r2SCAN linear response predicts that monoclinic La$_{3}$PrFe$_{4}$O$_{12}$ (space group Pm) has a width of the magnon spectrum calculated by linear response of 103 meV, a Weiss temperature from linear-response exchange parameters of -826 K and a spin-wave speed c from linear-response exchange parameters of 36.1 km s⁻¹.
r2SCAN linear response gives cubic CaTcO$_{3}$ (space group Pm$\bar{3}$m) a width of the magnon spectrum calculated by linear response of 261 meV, a Weiss temperature from linear-response exchange parameters of -1138 K and a spin-wave speed c from linear-response exchange parameters of 89.7 km s⁻¹.
r2SCAN linear response predicts that Fe2VSi (space group Fm-3m) (transition: Néel) has a width of the magnon spectrum calculated by linear response of 465 meV and a spin-wave speed c from linear-response exchange parameters of 87.3 km s⁻¹.
r2SCAN linear response predicts that Fe₃SmBa₂O₈ (space group P4/mmm) has a width of the magnon spectrum calculated by linear response of 122 meV, a Weiss temperature from linear-response exchange parameters of -1028 K and a spin-wave speed c from linear-response exchange parameters of 39.8 km s⁻¹.
r2SCAN linear response gives SrReO3 (space group R-3c) a width of the magnon spectrum calculated by linear response of 324 meV, a Weiss temperature from linear-response exchange parameters of -1074 K and a spin-wave speed c from linear-response exchange parameters of 114.7 km s⁻¹.
r2SCAN linear response predicts that monoclinic BaFe$_{2}$SeS$_{3}$ (space group Cm) has a width of the magnon spectrum calculated by linear response of 252 meV, a Weiss temperature from linear-response exchange parameters of -2378 K, a spin-wave speed c from linear-response exchange parameters of 108.6 km s⁻¹ and a linear-response MFA antiferromagnetic transition temperature T_N of 2086 K.
r2SCAN linear response gives chalcopyrite copper iron sulfide a width of the magnon spectrum calculated by linear response of 150 meV, a Weiss temperature from linear-response exchange parameters of -1133 K and a spin-wave speed c from linear-response exchange parameters of 59.9 km s⁻¹.
r2SCAN linear response predicts that tetragonal CaFe$_{2}$S$_{4}$ (space group I422) has a width of the magnon spectrum calculated by linear response of 223 meV, a Weiss temperature from linear-response exchange parameters of -2027 K and a spin-wave speed c from linear-response exchange parameters of 105.1 km s⁻¹.
r2SCAN linear response gives CuFeSe2 (space group P-42m) a width of the magnon spectrum calculated by linear response of 162 meV, a Weiss temperature from linear-response exchange parameters of -1084 K and a spin-wave speed c from linear-response exchange parameters of 67.2 km s⁻¹.
r2SCAN linear response predicts that trigonal NdFeN$_{2}$ (space group P3$_{1}$21) has a width of the magnon spectrum calculated by linear response of 352 meV, a Weiss temperature from linear-response exchange parameters of -2145 K and a spin-wave speed c from linear-response exchange parameters of 118.0 km s⁻¹.
r2SCAN linear response predicts that tetragonal Sr$_{2}$CuO$_{2}$Br$_{2}$ (space group I4/mmm) has a width of the magnon spectrum calculated by linear response of 469 meV, a Weiss temperature from linear-response exchange parameters of -275 K, a spin-wave speed c from linear-response exchange parameters of 149.2 km s⁻¹ and a linear-response MFA antiferromagnetic transition temperature T_N of 402 K.
r2SCAN linear response gives tetragonal RbFeTe$_{2}$ (space group I$\bar{4}$m2) a width of the magnon spectrum calculated by linear response of 130 meV, a Weiss temperature from linear-response exchange parameters of -1089 K and a spin-wave speed c from linear-response exchange parameters of 59.0 km s⁻¹.
r2SCAN linear response gives KPdF3 (space group Pm-3m) a width of the magnon spectrum calculated by linear response of 387 meV, a Weiss temperature from linear-response exchange parameters of -1041 K and a spin-wave speed c from linear-response exchange parameters of 145.5 km s⁻¹.